Computed values

When a regular Si-Si bond with an added Cl atom near the SiO2/Si0.75Ge0.25(001) interface, Si0.75Ge0.25 strained to Si (distance from interface 1 into the Si0.75Ge0.25: 1.6 Å) is calculated with DFT-r2SCAN (remark: one site in one model; one charge is only metastable; the passivant doesn't stay bonded at the defect; the defect moves or rebonds away from this site; its depth differs with its charge; the same calculation in HSE06 missed its lab check), the +1/0 CTL relative to the Si0.75Ge0.25 VBM is -0.19 eV.